| Compound | Space group | Functional | Result |
|---|---|---|---|
| RbTaB₂O₆ | Cm, #8 | hybrid DFT (HSE06) | theoretical energy band gap 5.17 eV |
| AgFe2GaTe4 | I-42m | hybrid DFT (HSE06) | theoretical energy band gap 1.90 eV |
| Mn2Os7C | P-6m2 | DFT (r2SCAN) | formation enthalpy 0.06 eV/atom |
| KCl₃ | Pnma, #62 | hybrid DFT (HSE06) | theoretical direct band gap 4.27 eV; ρ 2.06 g cm⁻³ |